First-principles data

- Rb2PdI6 (rubidium hexaiodopalladate(IV)) (space group I4/m), (101) facet, film thickness 19.0 Å: DFT (PBEsol) surface energy per unit area 0.09 J m⁻²
- MgTiZn2 (space group Fm-3m), (110) facet, film thickness 6.7 Å: HSE12 (remark: doubtful: it includes the strain energy of another functional's geometry) surface energy per unit area 1.26 J m⁻²
- SrCuGe (space group P63/mmc), (11-20) surface, 6.2 Å film: HISS (remark: doubtful: it includes the strain energy of another functional's geometry) surface energy per unit area 0.93 J m⁻²
- CaY2Te3 (space group P-3m1), (11-20) facet, film thickness 10.9 Å: SevenNet-0 (machine-learned potential) surface energy per unit area 0.38 J m⁻²